First-principles data

Calculations on solid tungsten formation via WBr5(g) + 5/2 HCOOH(g) → W(s) + 5/2 CO2(g) + 5 HBr(g) with CCSD(T) with measured sublimation enthalpies yield a reaction enthalpy at 298 K of -0.13 eV.
With CCSD(T) with measured sublimation enthalpies, we obtain for the reaction Ir(cod)Cp(g) + 69/2 O3(g) → Ir(s) + 13 CO2(g) + 69/2 O2(g) + 17/2 H2O(g) (cod: 1,5-cyclooctadiene) a reaction enthalpy at 298 K of -129.86 eV.
With CCSD(T) with measured sublimation enthalpies and rev-vdW-DF2's formation energy of the solid, we obtain for the reaction Al(CH3CH(CH2)CH3)3(g) + RuCp2(g) → RuAl(s) + 23/8 CH3C(CH2)CH3(g) + 7/2 CH3CCH(g) a reaction enthalpy at 298 K of 5.12 eV.
With CCSD(T) with measured sublimation enthalpies and rev-vdW-DF2's formation energy of the solid, we obtain for WSi2 deposition via WO2Cl2(g) + 5 SiH2I2(g) → WSi2(s) + SiCl2(g) + 2 SiO(g) + 10 HI(g) a reaction enthalpy at 298 K of 7.82 eV.
Calculations on the reaction 2 NiCp(NO)(g) + 15/2 Al(CH3)2Cl(g) → Ni2Al3(s) + 2 AlCp(g) + 5/2 AlCl3(g) + 2 CO(g) + 3 H2(g) + N2(g) + 13 CH3(g) with ωB97M(2) with measured sublimation enthalpies and rev-vdW-DF2's formation energy of the solid (remark: the same calculation in ωB97M-V missed its lab check) yield a reaction enthalpy at 298 K of 21.24 eV.
With ωB97M(2) with measured sublimation enthalpies and rev-vdW-DF2's formation energy of the solid, we obtain for the reaction Co(CO)4(g) + 2 SiH3Cl(g) → CoSi(s) + SiCl2(g) + 4 CO(g) + 3 H2(g) (remark: the same calculation in ωB97M-V missed its lab check) a reaction enthalpy at 298 K of 3.03 eV.
Calculations on the reaction Co(tmeda)Cl2(g) → Co(s) + CH3N(CH3)CHCHN(CH3)CH3(g) + Cl2(g) + H2(g) (tmeda: tetramethylethylenediamine) with ωB97M(2) with measured sublimation enthalpies (remark: the same calculation in ωB97M-V missed its lab check) yield a reaction enthalpy at 298 K of 4.61 eV.
With ωB97M-V with measured sublimation enthalpies and rev-vdW-DF2's formation energy of the solid, we obtain for the reaction 2 Co(iPr-amd)2(g) + SiHCl3(g) + H2(g) → Co2Si(s) + 3 HiPr-amd(g) + CH3CH(CH3)NCCH2(g) + CH3CN(g) + 1/2 C2H4(g) + 3 HCl(g) (HiPr-amd: N,N'-diisopropylacetamidine, iPr-amd: N,N'-diisopropylacetamidinate) (remark: this method missed its lab check) a reaction enthalpy at 298 K of 2.05 eV.
With ωB97M-V with measured sublimation enthalpies and rev-vdW-DF2's formation energy of the solid, we obtain for the reaction Ti(N(CH3)2)2Cl2(g) + 1/2 [AlCl3]2(g) + 5/2 H2(g) → TiAl(s) + HN(CH3)2(g) + CH3NCH2(g) + 5 HCl(g) (remark: this method missed its lab check) a reaction enthalpy at 298 K of 6.92 eV.
With CCSD(T) with measured sublimation enthalpies and rev-vdW-DF2's formation energy of the solid, we obtain for the reaction MoH2Cp2(g) + 2/3 Si3H8(g) → MoSi2(s) + 2 CpH(g) + 8/3 H2(g) a reaction enthalpy at 298 K of -2.22 eV.
Calculations on the reaction 2 Al(CH3CH(CH2)CH3)3(g) + 1/2 [RhCl(PF3)2]2(g) → RhAl(s) + Al(CH3CH(CH2)CH3)2Cl(g) + 4 CH3C(CH2)CH3(g) + 2 PF3(g) + 2 H2(g) with ωB97M-V with measured sublimation enthalpies and rev-vdW-DF2's formation energy of the solid (remark: this method missed its lab check) yield a reaction enthalpy at 298 K of 0.06 eV.
With ωB97M(2) with measured sublimation enthalpies, we obtain for the reaction Pt(CH3)2(CO)2(g) + 5/3 O3(g) → Pt(s) + 2/3 CO2(g) + 2 CO(g) + 5/3 O2(g) + 4/3 CH4(g) + 1/3 H2O(g) (remark: the same calculation in ωB97M-V missed its lab check) a reaction enthalpy at 298 K of -7.36 eV.
With CCSD(T) with measured sublimation enthalpies and rev-vdW-DF2's formation energy of the solid, we obtain for the reaction Cu(P(CH3)3)(acac)(g) + 2 Al(CH3)3(g) → CuAl(s) + Al(acac)(CH3)2(g) + P(CH3)3(g) + 4 CH3(g) (acac: acetylacetonate) a reaction enthalpy at 298 K of 4.22 eV.
Calculations on the reaction Ni(iPr-amd)2(g) + Si2H6(g) → NiSi2(s) + 6 C2H2(g) + 4 HCN(g) + 12 H2(g) (iPr-amd: N,N'-diisopropylacetamidinate) with ωB97M-V with measured sublimation enthalpies and rev-vdW-DF2's formation energy of the solid (remark: this method missed its lab check) yield a reaction enthalpy at 298 K of 20.16 eV.
With ωB97M(2) with measured sublimation enthalpies and rev-vdW-DF2's formation energy of the solid, we obtain for the reaction Ti(CH3)Cl3(g) + Si2H6(g) → TiSi2(s) + H2(g) + CH4(g) + 3 HCl(g) (remark: the same calculation in ωB97M-V missed its lab check) a reaction enthalpy at 298 K of 0.13 eV.
Calculations on the reaction 3 Cu(P(CH3)3)Cp(g) + 4 Al(C2H5)3(g) → Cu3Al(s) + 3 AlCp(g) + 3 P(CH3)3(g) + 12 C2H4(g) + 6 H2(g) with CCSD(T) with measured sublimation enthalpies and rev-vdW-DF2's formation energy of the solid yield a reaction enthalpy at 298 K of 11.31 eV.